First-principles data

## MnP3O9 (manganese(III) metaphosphate) (P-1)
r2SCAN+U shifted to the HSE06 gap results
direct absorption edge (α = 1 μm⁻¹): 3.45 eV
computed absorption onset energy minus bandgap: 0.11 eV
direct absorption edge (α = 10 μm⁻¹): 4.43 eV
optical absorption coefficient for vertical transitions at a wavelength of 589 nm: 0.00 per μm
ideal solar cell efficiency η (thickness L = 0.5 μm, direct absorption): 1.4 %

## Ba2H3Br (P-3m1)
r2SCAN shifted to the HSE06 gap results
ordinary refractive index at 589 nm: 2.07
refractive index at 589 nm for light polarized along c: 1.99

## ZrCoRuSi2 (I-4m2)
r²SCAN results
principal EFG component Vzz at the Si site: -1.58 ×10²¹ V/m²
Si-site field-gradient asymmetry parameter: 0.16

## Tl3WI2Br6 (P-1)
r2SCAN+U+rVV10 results
density-of-states mass of conduction electrons: 1.2 m_0
conduction band effective density of states Nc at 300 K: 3.1e+19 per cm³
splitting between the lowest CB and the next like-spin CB: 0.70 eV
hole eff. mass: 3.4 m_0
valence-band density-of-states effective mass: 4.2 m_0
effective density of states in the valence band at 300 K: 2.2e+20 per cm³

## Ta9O21(AsO4) (I-4)
r²SCAN results
formation energy: -2.93 eV/atom

## KScSn2Cl8 (P-1)
r2SCAN+rVV10 results
energy above the convex hull: 32 meV per atom
E_coh per atom: 3.69 eV/atom
ρ: 3.11 g/cm^3
energy of formation including the spin-orbit interaction: -1.809 eV/atom

## Cs2HgCl2F2 (I4/mmm)
r2SCAN+rVV10 results
principal EFG component Vzz at the Cs site: 4.12 ×10²¹ V/m²
Cs-site field-gradient asymmetry parameter: 0.00
abs(CQ) for Cs: 0.342 MHz
highest Cs NQR frequency: 0.073 MHz
principal EFG component Vzz at the Cl site: 14.3 ×10²¹ V/m²
Cl-site field-gradient asymmetry parameter: 0.00

## AgCuPO4 (I-4)
r2SCAN shifted to the HSE06 gap results
static index of refraction (electronic only): 2.02
high-frequency dielectric constant: 4.08
n(589 nm): 2.27
long-wavelength refractive-index anisotropy: 0.168
birefringence value (Δn) at λ = 589 nm: 0.297
direct absorption edge (α = 1 μm⁻¹): 2.72 eV

## NaGaUCl6 (P-31c)
r2SCAN+U results
valence-band hole effective mass within the ab plane: 1.8 m_0
hole effective mass along the c axis: 16 m_0

## TlFe3Te3 (P21/m)
r²SCAN results
formation energy: -0.13 eV/atom

## SrBi5O9 (P1)
r2SCAN+rVV10 results
occupation n_6s per Bi atom: 1.6
band center ε_6s − EF of occupied Bi states: -9.33 eV
occupation n_6p per Bi atom: 1.4
band center ε_6p − EF of occupied Bi states: -4.65 eV
occupation n_2p per O atom: 5.0
band center ε_2p − EF of occupied O states: -3.43 eV

## MgIn2Se4 (magnesium indium selenide) (R-3m)
r2SCAN+rVV10 results
electron band mass: 0.15 m_0